Computed values

crystal  symmetry  case  method  remark  result
tetragonal MgSc2Ru4Al  P4/mmm  Si-for-Al substitution, 1 in 4  r2SCAN+SOC  -  density of states within about 0.4 eV of the Fermi level 0.923 states/eV per atom
Y5Ag  P4/mmm  (110) surface, 7.5 Å film  MS-PBEl  -  work function 2.76 eV
Mn2CoAl  F-43m  As substituting for Co, 1 in 8  r2SCAN+rVV10  doubtful: the moment doesn't fit the electron count, so bands are partly filled on this k-mesh  net spin moment of the cell 69.26 μB; largest spin moment on one atom 3.885 μB
hexagonal Y3Pd2Ga3Ge  P-62m  -  SCAN+rVV10  -  density of states within about 0.2 eV of the Fermi level 0.321 states/eV per atom
tetragonal BaAu2InBi  I-4m2  Cd-for-In substitution, 1 in 5  r2SCAN+SOC  -  substitution energy 0.17 eV
tetragonal BaSn2Ge2  I4/mmm  -  PBEsol  -  density of states within about 0.4 eV of the Fermi level 0.379 states/eV per atom
hexagonal Zr2MoB6  P6/mmm  -  HISS  -  density of states within about 0.4 eV of the Fermi level 0.212 states/eV per atom
rock-salt InSe  Fm-3m  Sc substituting for In, 6.25% Sc  LDA  doubtful: the k-mesh, or the interpolation on it, may be too coarse  density of states within about 0.4 eV of the Fermi level 0.410 states/eV per atom
CaFePN  P4/nmm  (100) surface, 3.6 Å film  HSE06  doubtful: it includes the strain energy of another functional's geometry  surface energy 1.21 J/m²
monoclinic SnGe6STe6  Cm  neutral vacant Ge site (site 3 of 6), 42-atom cell, from the pure elements  PBEsol  doubtful  formation energy 0.72 eV
monoclinic FeIr2Ni8  C2/m  -  HSE06  -  density of states within about 0.4 eV of the Fermi level 0.380 states/eV per atom; spin polarisation near the Fermi level -34.69 %; largest spin moment on one atom 3.485 μB
Ho2O3  P-3m1  (0001) surface, 11.5 Å film  PBEsol+U  not the ground state  largest spin moment on one atom 3.948 μB